* YHfGe (space group P4/nmm, no. 129): vdW-DF3-opt2 density of states within about 0.2 eV of the Fermi level 0.803 states/eV per atom
* Cu$_{2}$CrS$_{4}$ (space group P-42m, no. 111): BEEF-vdW volume 22.4 Å³ per atom